Simulation summary

- Pd₂Au₇ (space group P3̄1m), nickel replacing gold (next to 6 Au and 6 Pd), 1 in every 21 substituted: PET-OMat-S (machine-learned potential) ΔE_sub 0.55 eV
- MgTi3C (space group Pm-3m), Ag substituting for Mg, 1 in 7: LDA (remark: doubtful: it includes the strain energy of another functional's geometry) ΔE_sub -0.32 eV
- V₃S₄ (trivanadium tetrasulfide) (space group P6₃/m), phosphorus replacing sulfur (4-fold site), 1 in every 16 substituted: r2SCAN ΔE_sub 1.24 eV
- Ti₅Te₄ (space group I4/m), copper replacing titanium (12-fold site), 1 in every 15 substituted: PBEsol ΔE_sub 1.08 eV
- TiCoCuAl (space group F-43m), Ni substituting for Cu, 1 in 8: MACE-MPA-0 (machine-learned potential) ΔE_sub -0.73 eV
- C54 titanium disilicide (space group Fddd), tungsten replacing silicon, 1 in every 24 substituted: PBEsol ΔE_sub 2.17 eV
- Y₂Co₂Zn (space group Immm), platinum replacing cobalt, 1 in every 12 substituted: PBEsol (remark: doubtful: it relaxed to a cell whose proportions differ from the given one's by over 8%) ΔE_sub -1.86 eV
- ordered Ga₀.₆₂₅Al₀.₃₇₅Sb (space group Cmm2), selenium replacing antimony (next to 3 Al and 1 Ga), 1 in every 16 substituted: r2SCAN+SOC (remark: doubtful: it includes the strain energy of another functional's geometry) ΔE_sub -0.01 eV
- BaAg₂SnS₂Se₂ (space group C2), iodine replacing selenium, 1 in every 8 substituted: PBEsol ΔE_sub 0.57 eV
- delafossite AgInO2 (space group R-3m), Sc substituting for Ag, 1 in 7: PBEsol ΔE_sub -2.77 eV
- SrMg₂PtIn (space group I4mm), silver replacing indium, 1 in every 5 substituted: PET-MAD-S 1.6 (machine-learned potential) ΔE_sub 0.30 eV
- Na₂AgSbCl₆ (space group R3), manganese replacing silver, 1 in every 4 substituted: LDA (remark: doubtful: it includes the strain energy of another functional's geometry) ΔE_sub 0.20 eV
- Ta₅Si₃ (pentatantalum trisilicide) (space group Fmmm), lead replacing tantalum (11-fold site), 1 in every 20 substituted: PBEsol ΔE_sub 4.38 eV
- Ba₂Pd₄SbBi₃ (space group C222), silicon replacing bismuth (4-fold site), 1 in every 9 substituted: SevenNet-l3i5 (machine-learned potential) ΔE_sub -0.19 eV
- Ba₂LaTaO₆ (space group R3̄), strontium replacing lanthanum, 1 in every 4 substituted: r2SCAN+rVV10 (remark: doubtful: it includes the strain energy of another functional's geometry) ΔE_sub 3.95 eV
- LuMn₄Al₈ (space group C2/m), tin replacing aluminum (14-fold site), 1 in every 16 substituted: HSE06 (remark: doubtful: the cell isn't fully relaxed) ΔE_sub 0.64 eV
- Ti3Ag (space group P4/nmm), Au substituting for Ag, 1 in 8: HSE06 ΔE_sub -0.68 eV
- BaPd₂Sb₂ (space group P4/nmm), arsenic replacing antimony (4-fold site), 1 in every 12 substituted: r2SCAN ΔE_sub 0.09 eV
- KNaLaNbO₅ (space group P4/nmm), tin replacing niobium, 1 in every 4 substituted: HSE06 ΔE_sub 7.74 eV
- Sr₂SnO₄ (distrontium stannate) (space group P4₂/ncm), phosphorus replacing oxygen (site 2 of 3), 1 in every 16 substituted: HSE06 (remark: doubtful: it includes the strain energy of another functional's geometry) ΔE_sub 7.25 eV
- MnFeAs (space group P6̄2m), phosphorus replacing arsenic (next to 6 Fe and 3 Mn), 1 in every 9 substituted: PBEsol ΔE_sub -1.67 eV
- V₁₁Ru (space group C2/m), titanium replacing vanadium (site 1 of 5), 1 in every 22 substituted: PBEsol ΔE_sub 0.33 eV
- LaPd₂Sb₂ (space group Cmme), yttrium replacing lanthanum, 1 in every 6 substituted: r2SCAN ΔE_sub 0.99 eV
- MgGeP2 (space group I-42d), As substituting for Mg, 1 in 8: r2SCAN-L (remark: doubtful) ΔE_sub 3.28 eV
- TiV₃O₈ (space group P1), iron replacing vanadium (site 1 of 3), 1 in every 9 substituted: PBEsol (remark: doubtful: it relaxed to a cell whose proportions differ from the given one's by over 8%) ΔE_sub 3.39 eV
- MgLa₂CoC (space group P4/mmm), iron replacing cobalt, 1 in every 6 substituted: r2SCAN ΔE_sub 0.44 eV
- LaYAuSi3 (space group Fmmm), Cu substituting for Au, 1 in 4: PBEsol ΔE_sub 0.47 eV
- LaPd₄Se₂ (space group P4₂/mnm), tellurium replacing selenium, 1 in every 8 substituted: optB88-vdW (remark: doubtful: it includes the strain energy of another functional's geometry) ΔE_sub 0.14 eV
- ZrNb₅C₅ (space group P1̄), hafnium replacing niobium (site 2 of 3), 1 in every 15 substituted: PET-OMat-S (machine-learned potential) ΔE_sub -0.73 eV
- NbTe4 (space group C2/c), Rh substituting for Nb, 1 in 6: PBEsol (remark: doubtful) ΔE_sub 2.32 eV
- Li₃NbO₄ (trilithium niobate) (space group I4̄3m), hafnium replacing niobium, 1 in every 4 substituted: PBEsol ΔE_sub 1.18 eV
- LaYGeSe (space group R3m), phosphorus replacing germanium, 1 in every 7 substituted: r2SCAN+SOC (remark: doubtful: it includes the strain energy of another functional's geometry) ΔE_sub -1.98 eV